First-principles data

c-AsB, chlorine interstitial, charge +1
functional: r²SCAN
shortest Cl–B interatomic distance: 1.77 angstrom
shortest Cl–As interatomic distance: 2.09 angstrom
2nd shortest Cl-B interatomic distance around Cl: 2.49 angstrom
2nd shortest Cl-As interatomic distance around Cl: 2.52 angstrom